compound  case  functional  remark  ⁷¹Ga quadrupole coupling constant (C_Q) [MHz]
low-density non-crystalline InGaZnO$_{4}$ (mass density 5.53 g/cm³)  Ga atom (bonded to 5 O; 2.65 Å from the defect) at an O vacancy holding two H (charge +2; as one H on metal and a hydroxyl; the missing O was bonded to 1 Ga and 2 Zn; nearest metals Ga at 2.1 Å, Zn at 2.2 Å, Zn at 2.5 Å, Zn at 3.3 Å and Ga at 3.9 Å)  HSE06 on r2SCAN geometries  such values missed their lab check; a learned potential made the glass  17.6